formula; symmetry; system; method; remark; result; observed
AlSbO4 (aluminum antimonate); I-4, no. 82; -; r2SCAN+rVV10; -; "D_calc 3.21 g/cm³; formation energy with respect to competing phases 347 meV atom⁻¹; E_coh per atom 5.03 eV/atom"; -
Pd3S4Tl2; Fddd, no. 70; temperature: 300; Boltzmann equation in PET-MAD, on a structure that the potential relaxed and DFT didn't; -; "relative coherence contribution to the lattice thermal conductivity at 300 K (BTE, machine-learned potential) 11 %; MLIP-BTE ratio of four-phonon to total scattering for heat-conducting modes at T = 300 K 21 %; mean free path above which phonons carry half of the heat at 300 K (Boltzmann transport, machine-learned potential) 5.9 nm"; -
Bi6O12Te; R-3, no. 148; -; r2SCAN; -; volume 15.7 Å^3/atom; -
CuOSeY; P4/nmm, no. 129; -; r2SCAN+rVV10; -; volume 16.1 Å^3/atom; -
NbSe2Sn; P63/mmc, no. 194; -; r2SCAN; -; formation energy per atom -0.76 eV/atom; -
AgH2PSr2; P63/mmc, no. 194; -; r2SCAN+rVV10; -; formation energy per atom -0.74 eV/atom; -
Be2F6KNa; P-1, no. 2; -; r2SCAN+rVV10; -; net magnetic moment μ 0.00 μB/atom; -
MgPdGa; P63/mmc; -; r2SCAN; -; net magnetic moment μ 0.00 μB/atom; -
Th3C2N; P-3m1; -; r2SCAN; -; spin polarization of the current (negative for minority spin) 0.0 %; -
Ni4P; P-421c; -; r2SCAN, from the Fermi surface; -; mean free-carrier plasma frequency ωpl 2.96 eV; -
Cl2SSc2; P-3m1, no. 164; -; PBEsol; -; formation energy per atom -2.08 eV/atom; -
CaAl2Se4; Cccm; -; r2SCAN; -; "D_calc 3.83 g/cm³; formation energy with respect to competing phases 6 meV atom⁻¹; E_coh per atom 4.17 eV/atom"; -
LuAlF6; P21/c; -; r2SCAN; -; volume 14.4 Å^3/atom; -
BeCH4Cl2; Ama2; -; BSE on r2SCAN; -; "linear dichroism at the Be 1s absorption edge 18.000 Mb; E_CBM − E_peak for the first Be K-edge XANES peak (BSE) 3.7 eV"; -
RbAuZn2; R-3m; -; LDA; -; formation energy per atom -0.18 eV/atom; -
ZrCoBi; F-43m; -; r2SCAN+rVV10; -; formation energy per atom -0.44 eV/atom; -
N2WZn; P63mc, no. 186; temperature: 300; PET-MAD, anharmonic (SCPH), static frequency at 300 K, on a structure that the potential relaxed and DFT didn't; -; static ω(Γ) of the lowest optical branch at T = 300 K (SCPH, MLIP) 43 cm⁻¹; -
CsCdBr3; P63/mmc; -; r2SCAN; -; high-frequency dielectric constant 3.30; -
AlBiO3; R3m, no. 160; -; r2SCAN; -; low-frequency dielectric constant 36.2; AlBiO3 (rhombohedral, R3c): static permittivity 94.2 (ceramic, 298 K)
Tl12V4As2O21; P-31m; -; r2SCAN; -; formation energy per atom -1.64 eV/atom; -
Pd5Ti; Cmmm, no. 65; -; r2SCAN, from the optical spectrum; -; intraband plasma energy ħω_p 4.20 eV; -
F6Mg2NaRb; R3, no. 146; -; PBEsol; -; net magnetic moment μ 0.00 μB/atom; -
Be4S5Zn; Imm2, no. 44; temperature: 300, bands: hse06, carriers: holes, doping: 19; AMSET (r2SCAN's bands fitted to HSE06's, with spin-orbit coupling); -; "AMSET thermopower at 300 K for 10¹⁹ cm⁻³ hole doping 307 uV/K; p-type PF_max (AMSET, 300 K) 11.0 μW/(cm K²); figure of merit zT at 300 K and optimal hole doping, using an assumed value of κl 0.28"; -
LiMg2InS4; P2/m; -; r2SCAN; -; formation energy per atom -1.34 eV/atom; -
Lu2Te6Tl; I4/mmm, no. 139; -; vdW-DF-cx; -; formation energy per atom -0.75 eV/atom; -
Rh2SiP; P21/m; -; PBEsol; -; "D_calc 8.06 g/cm³; DOS at the Fermi level 0.16 per eV per atom"; -
anti-K2NiF4-type OSb2Sr4; -; -; r2SCAN; without LO-TO splitting; highest Γ-point phonon frequency 298 cm⁻¹; -
VBe12 (vanadium beryllide); I4/mmm, no. 139; -; r2SCAN; -; formation energy per atom -0.11 eV/atom; -
K2TlTe6; Imm2; -; r2SCAN+rVV10; -; "D_calc 5.18 g/cm³; formation energy with respect to competing phases 56 meV atom⁻¹; E_coh per atom 2.62 eV/atom; DOS at the Fermi level 0.23 per eV per atom"; -
LiCd2Cl5; P3m1; -; r2SCAN+D4; -; "D_calc 3.53 g/cm³; formation energy with respect to competing phases 27 meV atom⁻¹"; -
H4N2O3; Cmm2, no. 35; -; optB86b-vdW; -; net magnetic moment μ 0.00 μB/atom; -
HgO4Te; P2/c, no. 13; -; r2SCAN+rVV10 with independent particles and HSE06's gap, where absorption reaches 1 per μm; by direct transitions alone, 0.65 eV above the indirect gap; photon energy at α = 1 × 10⁴ cm⁻¹ 2.91 eV; -